Computed values

clean Ta(110), surface Ta atom (bonded to H and 10 Ta; level with the adsorbate-free surface's top heavy atom; one of 5 alike) beside reacted Si2H6 (split into H2Si2 (on Ta) and 4 × H (on Ta)), adsorption density 0.81 nm⁻² by PBEsol ΔSCF on r2SCAN+rVV10 geometries (remark: its lab check passed, but had no case like this; other products may be lower) → Ta 4f7/2 BE (vs. EF, one-point calibration to experiment) 21.87 eV, Ta 4f7/2 chemical shift referenced to the substrate's own Ta 4f7/2 line 0.30 eV
clean c-TaN(100) with a distorted structure, surface Ta atom (bonded to 5 N, and to O of the adsorbate; 0.5 Å below the adsorbate-free surface's top heavy atom; one of 2 alike) beside the adsorbed product of the step MoO2Cl2 → MoO2Cl* + Cl*, adsorption density 0.65 nm⁻² by PBEsol ΔSCF on r2SCAN+rVV10 geometries (remark: its lab check passed, but had no case like this; the thin slab distorts; the surface is metastable, as it has a lower form; the program warned about the relaxation's electronic state; the slab is probably too thin, so it may be 0.4 eV off; its calibration, in a metal, may not carry over; the product may have lower forms) → Ta 4f7/2 BE (vs. EF, one-point calibration to experiment) 24.06 eV